First-principles data

DFT-r2SCAN predicts that interstitial O in amorphous InGaZnO$_{4}$ (cooling rate of 3 × 10¹² K/s) (charge -2, as an oxide ion, with O bonded to Ga at 1.92 Å, Zn at 2.02 Å, Ga at 2.04 Å, Zn at 2.06 Å) (remark: a learned potential made the glass) has a harmonic frequency of the defect's highest localized mode with the host clamped of 551 cm-1 and a Bader charge on that O atom of -1.31 e.